Calculated properties

## Ru₄Ti₃W (space group Pmmm, No. 47)
PET-MAD-S 1.6 (machine-learned potential) results
volume: 15 Å³ per atom

## Hf3ZrBi2P2 (space group P3m1)
r2SCAN+SOC results
density of states within about 0.2 eV of the Fermi level: 0.221 states/eV per atom

## ordered CdAs₁.₂₅P₀.₇₅ (space group P2, No. 3)
HSE06 results
computed band gap: 1.1 eV

## La5C (space group R-3m)
HSE06+D3(BJ) results
remark: without LO-TO splitting
highest zone-center phonon frequency: 364 cm⁻¹

## Al3GaSe6 (space group Cm)
r2SCAN results
formation energy: -0.9 eV per atom

## NaO₂Y (space group P6₃/mmc, No. 194)
HSE06 results
computed band gap: 5.5 eV

## HgNbRh₂ (space group I4/mmm, No. 139), (001) in-plane biaxial strain of +2%
HSE12 results
computed band gap: 0.0 eV

## CaClO₆Tl (space group P312, No. 149)
PBEsol results
bulk modulus: 92 GPa

## CdHg₂Te₄Zn (space group R3m, No. 160)
PET-OMAD-S (machine-learned potential) results
remark: without LO-TO splitting
highest zone-center phonon frequency: 180 cm⁻¹

## Ga₃NP₂ (space group C222, No. 21)
PBEsol results
formation energy: -0.3 eV per atom

## GaNaSi (space group P4/nmm, No. 129)
PET-OMAD-S (machine-learned potential) results
bulk modulus: 36 GPa

## H₄K₂Mg (space group I4/mmm, No. 139)
r2SCAN results
remark: without LO-TO splitting
highest zone-center phonon frequency: 1194 cm⁻¹

## Al₃Zn (space group C2/m, No. 12)
PBEsol results
lowest optical phonon at the zone centre (negative if imaginary): 96.61 cm⁻¹
electron-phonon coupling constant λ: 0.471
electrons' mean free path at 300 K: 16.05 nm

## F₄LaLu₃Se₄ (space group Imm2, No. 44)
rev-vdW-DF2 results
computed band gap: 2.4 eV

## AsCdPSn (space group R3m, No. 160)
PET-OMAD-S (machine-learned potential) results
formation energy: -0.1 eV per atom

## AuCu₂Se₄V (space group P4̄2m, No. 111)
PBEsol results
remark: without LO-TO splitting
highest zone-center phonon frequency: 330 cm⁻¹